Cu₂ScAlO₄ (No. 187), +3% (112̄0) biaxial strain, out-of-plane dimension fixed; PBEsol; electron effective mass m* 0.61 m0
Ruddlesden-Popper distrontium titanate (No. 139), at p = 4 GPa; r2SCAN (remark: doubtful); electron effective mass m* 0.63 m0
ordered Ge₁.₅Si₁.₅N₄ (No. 6), under uniaxial strain of -2.25% in the [010] direction; GLLB-SC; electron effective mass m* 0.38 m0
AgHgAsO3 (Cc); PBEsol; electron effective mass m* 2.38 m0